Within ωB97X-D3(BJ), the transition state of the gas-phase protolysis WH2Cp2 + CH3C(O)OH → WH2(CH3C(O)O)Cp + CpH (singlet PES) is found to have a length of the breaking W–C bond of 2.19 Å, a Mayer bond order for the W-C bond being cleaved of 2.52, a length of the breaking H–O bond of 1.95 Å, a Mayer bond order for the H-O bond being cleaved of 0.00, a distance between the W and O atoms of the bond being made of 2.93 Å and a W–O Mayer bond order (forming bond) of 0.22.